First-principles data

crystal & theory & remark & result \\
\hline
H migration along the Σ5 (210)[001] symmetric tilt grain boundary in fcc Cu & r²SCAN & this method missed its lab check & activation energy for migration of interstitial H along [001] 0.17 eV; activation energy for migration of interstitial H along [1-20] 0.35 eV \\
H diffusion along the Σ9 (221)[1-10] symmetric tilt grain boundary in bcc Mo & RPBE & the same calculation in r2SCAN missed its lab check & activation energy for migration of interstitial H along [1-10] 0.50 eV; activation energy for migration of interstitial H along [11-4] 0.67 eV \\